DD-r²SCAN + one-dimensional multiphonon theory with HSE06 coupling gives S_{O} in ZnGaInO₄ (space group P2/m, #10) (with an ordered cation distribution, O site with local environment 1 Ga + 3 In, mean neighbour distance 2.15 Å, net spin moment 0 μB when the charge is +6 and 1 μB when it is +5, in a metastable geometry when it is +6) (remark: it has rearranged away from the named sites; the same atoms are lower as another defect; one charge is never the lowest (negative U); an unsure charge correction; the carrier changes its orbital on the way; from an extrapolated curve; near or past the s-wave limit, so it only shows fast capture; such values missed their lab check badly, and real capture can be far faster) a σ_n(T = 300 K) for direct multiphonon capture of an electron at a defect of charge +6 of 7.6e-13 cm². one-shot HSE06 on r²SCAN+rVV10 orbitals and geometries gives an unsupported 8-cation-layer (011) slab cleaved from ferroelectric o-ZrO₂ (Pca21) (P ∥ c, F⁻(ads) on the P+ face and substitutional F_O on the P− face, 2 of each per 38 Å² cell) (remark: not checked against measurements; it may have no barrier to the lower form; only metastable; the k-mesh can miss a band edge) an ionization energy at the positive polar face of 6.99 eV, an ionisation energy at the polarisation's negative face of 6.69 eV, an EA (positive polar face) of 1.94 eV, a depth of the conduction band minimum below the vacuum level of the negative polar face of 1.63 eV and a theoretical energy band gap (counting any surface states) of 5.0 eV. rev-vdW-DF2//r²SCAN+rVV10 gives the reaction Si2Cl6(g) → SiCl3* + SiCl3* (dissociative adsorption) at two bonded surface atoms (bare Si and bare Si) on otherwise passivated Si(110):H surface (1.25 nm² supercell) (remark: not checked against measurements) an E(product) − E(separated reactants) of -1.82 eV. RPBE//r²SCAN+rVV10 predicts that an inhibitor layer of ethanethiol (bound by EtSH → C2H5S* + ½ H2) on clean ruthenium (0001) surface (1.57 nm² supercell) (remark: r2SCAN+rVV10 missed its lab check on layers' densities and losses) has a saturation coverage, until sites run out or further molecules gain over 1.9 eV less than the first of 5.7 molecules per nm².